First-principles data

the gas-phase dissociation AlMe2(CF3) → AlMe(CF3) + CH3 by ωB97M-V//ωB97X-D3(BJ) (remark: not checked against measurements) -> bond strength (BDE, 0 K) 3.67 eV
the gas-phase dissociation LuCl → Lu + Cl by ωB97M-V//ωB97X-D3(BJ) (remark: not checked against measurements; includes a large, rough spin-orbit shift; an atom's spin-orbit lowering may be too small) -> bond strength (BDE, 0 K) 5.64 eV
gas-phase dissociation Mo(acac)2 → Mo(acac) + acac, acac: acetylacetonato by PBE0-D3(BJ)//ωB97X-D3(BJ) (remark: not checked against measurements; a ground state's spin is unsure) -> bond strength (BDE, 0 K) 5.46 eV
gas-phase dissociation SiMe2(NH2) → SiMe(NH2) + CH3 by PBE0-D3(BJ)//ωB97X-D3(BJ) (remark: not checked against measurements) -> bond strength (BDE, 0 K) 2.21 eV
gas-phase dissociation SiH3(NEtMe) → SiH2(NEtMe) + H by CCSD(T)//ωB97X-D3(BJ) (remark: not checked against measurements) -> bond strength (BDE, 0 K) 3.79 eV
unimolecular gas-phase decomposition of Cu(O₂CH) to Cu + O₂CH by B2GP-PLYP-D3(BJ)//ωB97X-D3(BJ) (remark: not checked against measurements) -> bond strength (BDE, 0 K) 3.70 eV
gas-phase dissociation Hf(OMe)4(CO) → Hf(OMe)4 + CO by PBE0-D3(BJ)//ωB97X-D3(BJ) (remark: not checked against measurements) -> bond strength (BDE, 0 K) 0.11 eV
gas-phase dissociation tBuF → tBu + F, parent molecule: tert-butyl fluoride by r2SCAN-D4//ωB97X-D3(BJ) (remark: not checked against measurements) -> bond strength (BDE, 0 K) 4.75 eV
vapor-phase dissociation of [InCl₃]2 to two InCl₃ molecules by ωB97M-V//ωB97X-D3(BJ) (remark: not checked against measurements) -> bond strength (BDE, 0 K) 1.30 eV
gas-phase dissociation MoCl2(OMe) → MoCl2 + OCH3 by CCSD(T)//ωB97X-D3(BJ) (remark: not checked against measurements) -> bond strength (BDE, 0 K) 3.94 eV
the gas-phase dissociation GeH2Me2 → GeH2Me + CH3 by r2SCAN-D4//ωB97X-D3(BJ) (remark: not checked against measurements) -> bond strength (BDE, 0 K) 3.10 eV
reaction GeH₂F₂(g) → GeHF₂(g) + H(g) by ωB97M-V//ωB97X-D3(BJ) (remark: not checked against measurements) -> bond strength (BDE, 0 K) 3.49 eV
reaction GaCl₂(PH₃)(g) → GaCl(PH₃)(g) + Cl(g) by ωB97M-V//ωB97X-D3(BJ) (remark: not checked against measurements) -> bond strength (BDE, 0 K) 2.26 eV
gas-phase dissociation ZnCl(dmae) → ZnCl + dmae, dmae: 2-dimethylaminoethoxo by ωB97M-V//ωB97X-D3(BJ) (remark: not checked against measurements) -> bond strength (BDE, 0 K) 4.23 eV
gas-phase dissociation triaz → (CH3)2CHNN + NiPr, parent molecule: the neutral radical of the 1,3-diisopropyltriazenido ligand by PBE0-D3(BJ)//ωB97X-D3(BJ) (remark: not checked against measurements) -> bond strength (BDE, 0 K) 1.85 eV
the gas-phase dissociation CuCp(NCMe) → CuCp + MeCN, NCMe: acetonitrile by ωB97M-V//ωB97X-D3(BJ) (remark: not checked against measurements) -> bond strength (BDE, 0 K) 1.39 eV
gas-phase dissociation Te(NH2)(NEtMe) → Te(NH2) + NEtMe by ωB97M-V//ωB97X-D3(BJ) (remark: not checked against measurements) -> bond strength (BDE, 0 K) 1.79 eV
the gas-phase dissociation Sc(OMe) → Sc + OCH3 by B2GP-PLYP-D3(BJ)//ωB97X-D3(BJ) (remark: not checked against measurements; spin-contaminated) -> bond strength (BDE, 0 K) 4.52 eV
the gas-phase dissociation W(CO)(PH3) → W(PH3) + CO by PBE0-D3(BJ)//ωB97X-D3(BJ) (remark: not checked against measurements; a ground state's spin is unsure) -> bond strength (BDE, 0 K) 2.14 eV
the gas-phase dissociation PhCF3 → C7H4F3 (SMILES FC(F)(F)c1[c]cccc1) + H, parent molecule: trifluoromethylbenzene by r2SCAN-D4//ωB97X-D3(BJ) (remark: not checked against measurements) -> bond strength (BDE, 0 K) 4.62 eV
the gas-phase dissociation Si(O)HMe → Si(O)Me + H by PBE0-D3(BJ)//ωB97X-D3(BJ) (remark: not checked against measurements) -> bond strength (BDE, 0 K) 3.41 eV
gas-phase dissociation ZnMe(CF3) → ZnMe + CF3 by CCSD(T)//ωB97X-D3(BJ) (remark: not checked against measurements) -> bond strength (BDE, 0 K) 3.36 eV
gas-phase dissociation InCpCl2 → InCl2 + Cp by ωB97M-V//ωB97X-D3(BJ) (remark: not checked against measurements) -> bond strength (BDE, 0 K) 2.19 eV
the gas-phase dissociation AlMe2(NH2) → AlMe2 + NH2 by ωB97M-V//ωB97X-D3(BJ) (remark: not checked against measurements) -> bond strength (BDE, 0 K) 4.77 eV